Sc2ZrNiCu2Al3 [Amm2] / r²SCAN / density of states within about 0.4 eV of the Fermi level 0.531 states/eV per atom
Mg2Ta2Ir3 [R-3m], neutral iridium vacancy (VIr) (14-fold site), 28 atoms/cell / GGA-PBEsol / density of states within about 0.4 eV of the Fermi level 0.453 states/eV per atom
CoTeS2 [R-3m], neutral Co-on-S antisite, 28-atom cell / MS-PBEl / density of states within about 0.4 eV of the Fermi level 0.348 states/eV per atom
Nb2CoSi2 [C2/m], platinum replacing cobalt (PtCo), 1 of 6 replaced / GGA-PBEsol / density of states within about 0.4 eV of the Fermi level 0.539 states/eV per atom
Ti2Mn3PdCd2 [Fmmm] / r²SCAN (remark: doubtful) / density of states within about 0.4 eV of the Fermi level 0.774 states/eV per atom / spin polarisation near the Fermi level -37.41 % / largest spin moment on one atom 3.670 μB
Co10NiCu [P3m1], ruthenium replacing cobalt (RuCo) (site 2 of 10), dopant: Ru, 3.33% / HSE06 (remark: doubtful: the cells may be in different spin or electronic states, so their differences needn't come from the stated change) / density of states within about 0.4 eV of the Fermi level 0.356 states/eV per atom / spin polarisation near the Fermi level -40.51 % / net spin moment of the cell 56.77 μB / largest spin moment on one atom 2.043 μB
BaPtP2 [P2/m], neutral phosphorus vacancy (VP), 32 atoms/cell / r²SCAN+SOC / density of states within about 0.4 eV of the Fermi level 0.163 states/eV per atom
NiAl7 [Fm-3m], neutral nickel vacancy (VNi), 64 atoms/cell / HSE12 (remark: doubtful) / density of states within about 0.4 eV of the Fermi level 0.344 states/eV per atom